Simulation summary

LDA on r2SCAN+rVV10 geometries predicts that a Pca2_1 ZrO₂ (101) slab in vacuum (8 cation layers) (polar axis along c, 1×2 cell, OH⁻ added to the positive face and H⁺ to the negative face, 1 of each per 74 Å² cell) (remark: not checked against measurements; sensitive to the arrangement of H) has an electron potential energy in vacuum outside the positive polar surface minus that outside the negative one of -0.79 eV.

LDA on r2SCAN+rVV10 geometries gives a Pca2_1 HfO₂ (111) slab in vacuum (5 cation layers) (c as the polar axis, uptake of 4 H₂O per surface plus transfer of 1 H⁺ from the positive to the negative surface, cell area 45 Å²) (remark: not checked against measurements; some molecules are loosely bound and turn easily; sensitive to the arrangement of H) an electron potential energy in vacuum outside the positive polar surface minus that outside the negative one of 0.93 eV.

r2SCAN+rVV10 gives a Pca2_1 Hf₀.₅Zr₀.₅O₂ (111) slab in vacuum (5 cation layers) (polar c axis, layer-by-layer Hf/Zr ordering, coverage of 3 H₂O on each face with 1 H⁺ relocated from the positive to the negative face, both per 45 Å²) (remark: not checked against measurements; sensitive to the arrangement of H) an electron potential energy in vacuum outside the positive polar surface minus that outside the negative one of 0.99 eV and a shift in bulk-based ionization potential from the bare-slab value (averaged over both surfaces) of -0.73 eV.